Simulation summary

| Crystal | Theory | Remark | Result |
|---|---|---|---|
| the reaction NHN* → NH* + N* on Mo(110) | harmonic transition-state theory on optB88-vdW//rev-vdW-DF2 | the same calculation in rev-vdW-DF2 missed its lab check on barriers | log10(k$_{f}$/s⁻¹) at 200 °C 10.5; log10(k$_{f}$/s⁻¹) at 300 °C 11.0; log10(k$_{f}$/s⁻¹) at 400 °C 11.4; log10 of the backward rate constant in site⁻¹ s⁻¹ at 300 °C and unit coverages -8.8 |
| transfer of the cyclic C(CHCH$_{3}$)CHCHCHCHCH ligand from adsorbed Ru(cyclo[C(CHCH$_{3}$)CHCHCHCHCH])(CH$_{2}$CHCHCH$_{2}$) to the Ru(10$\bar{1}$1) surface, giving Ru(CH$_{2}$CHCHCH$_{2}$)* and cyclo[C(CHCH$_{3}$)CHCHCHCHCH]* | harmonic transition-state theory on optB88-vdW//rev-vdW-DF2 | the same calculation in rev-vdW-DF2 missed its lab check on barriers; a bond is so stretched that an adsorbate may be little more than its pieces; no saddle, and the path may rise further | log10(k$_{f}$/s⁻¹) at 200 °C 11.3; log10(k$_{f}$/s⁻¹) at 300 °C 11.5; log10(k$_{f}$/s⁻¹) at 400 °C 11.7 |